First-principles data

| Crystal | System | Theory | Shortest distance from the molecule's H to the sheet's H [Å] | Longest O-H bond length in the molecule [Å] | Mean outward in-plane relaxation of the nearest atoms around the opening, away from the guest [angstrom] | Maximum atomic displacement in the sheet [angstrom] | Magnetic moment from the integrated net spin density [μ_B] |
|---|---|---|---|---|---|---|---|
| one H2O molecule on free-standing monolayer h-BN with a triangular nine-atom hole (six B and three N) whose 9 rim atoms each carry one H | in its well within the opening | r2SCAN+rVV10 | 2.03 | 0.976 | 0.01 | 0.21 | 0.00 |